{"compound": "Sc2InGaO6", "space_group": "Cm", "system": "N substituting for O (next to 1 Ga), 1 in 18", "method": "r2SCAN+D3(BJ)", "net spin moment of the cell [μB]": 1, "largest spin moment on one atom [μB]": 0.611}
{"compound": "monoclinic AlGaInP₃", "space_group": "Cm", "system": "neutral antisite Al on the P sublattice (next to 2 Al, 1 Ga and 1 In), supercell of 36 atoms", "method": "DFT (LDA)", "remark": "doubtful", "net spin moment of the cell [μB]": 0.000}
{"compound": "cubic Ca₃PI₃", "space_group": "Pm-3m", "system": "neutral vacant I site, supercell of 28 atoms", "method": "WC", "net spin moment of the cell [μB]": 1, "largest spin moment on one atom [μB]": 0.040}
{"compound": "B3 TiC", "system": "As dopant on a C site, 1 in every 16 substituted", "method": "DFT-r2SCAN", "remark": "doubtful", "net spin moment of the cell [μB]": 0.464, "largest spin moment on one atom [μB]": 0.032}
{"compound": "monoclinic Ti₃HfO₈", "space_group": "C2/m", "system": "neutral vacant O site (site 3 of 3), supercell of 36 atoms", "method": "DFT-PBEsol", "remark": "doubtful: the moment doesn't fit the electron count, so bands are partly filled on this k-mesh", "net spin moment of the cell [μB]": 1.817, "largest spin moment on one atom [μB]": 0.236}
{"compound": "TiV2MoO10", "space_group": "P4", "system": "Cl substituting for O (next to 1 Ti), 1 in 20", "method": "DFT-PBEsol", "remark": "doubtful", "net spin moment of the cell [μB]": 0.081, "largest spin moment on one atom [μB]": 0.016}
{"compound": "K2PtCl4", "space_group": "P4/mmm", "system": "Se substituting for Cl, 1 in 16", "method": "DFT-PBEsol", "net spin moment of the cell [μB]": 1, "largest spin moment on one atom [μB]": 0.282}
{"compound": "B1 MgS", "system": "Sb dopant on a S site, 1 in every 27 substituted", "method": "MS2", "net spin moment of the cell [μB]": 1, "largest spin moment on one atom [μB]": 0.258}
{"compound": "rhombohedral Ge₃Si₃N₈", "space_group": "R-3m", "system": "neutral vacant Ge site (4-fold site), supercell of 28 atoms", "method": "DFT-r2SCAN", "remark": "doubtful", "net spin moment of the cell [μB]": 2}
{"compound": "tetragonal SiC₇", "space_group": "P-42m", "system": "neutral vacant Si site, 32-atom simulation cell, +0.8% equibiaxial strain parallel to (001)", "method": "DFT-PBE", "net spin moment of the cell [μB]": 2, "largest spin moment on one atom [μB]": 0.173}
{"compound": "tetragonal TiZrSr₂O₆", "space_group": "I4/m", "system": "neutral vacant O site (site 2 of 2), supercell of 40 atoms", "method": "DFT-PBEsol", "remark": "doubtful: the moment doesn't fit the electron count, so bands are partly filled on this k-mesh", "net spin moment of the cell [μB]": 1.608, "largest spin moment on one atom [μB]": 0.114}
{"compound": "AgP2BiSe6", "system": "neutral P-on-Se antisite (3-fold site) in a sheet, 30-atom cell", "method": "DFT-PBE", "remark": "doubtful", "net spin moment of the cell [μB]": 0.500, "largest spin moment on one atom [μB]": 0.074}
{"compound": "AlAs", "system": "neutral antisite Al on the As sublattice, supercell of 54 atoms", "method": "DFT-PBE", "remark": "doubtful", "net spin moment of the cell [μB]": 2}
{"compound": "monoclinic GeSi₉", "space_group": "Cm", "system": "neutral vacant Si site (site 1 of 9), supercell of 30 atoms", "method": "DFT-PBE", "remark": "doubtful", "net spin moment of the cell [μB]": 0.111, "largest spin moment on one atom [μB]": 0.009}
{"compound": "trigonal Al₃PAsSb", "space_group": "P3m1", "system": "Se dopant on a P site, 1 in every 4 substituted", "method": "DFT-r2SCAN", "remark": "doubtful", "net spin moment of the cell [μB]": 0.332, "largest spin moment on one atom [μB]": 0.012}
{"compound": "zircon-type YAsO₄", "system": "neutral Y self-interstitial, supercell of 36 atoms", "method": "mBJ", "net spin moment of the cell [μB]": 1, "largest spin moment on one atom [μB]": 0.174}